DFT results

At the r2SCAN level, Sr₅Ca₄ (I4/mmm) shows a net magnetic moment of 0.1 μB/atom.

According to r2SCAN, CdPd₂F₆ (P1̄) has a net magnetic moment of 0.0 μB/atom.

According to r2SCAN, MnCoPdAl (F4̄3m) has a net magnetic moment of 1.3 μB/atom.

According to r2SCAN, Co3Ni3Rh2 (Pmmn) has a net magnetic moment of 1.3 μB/atom.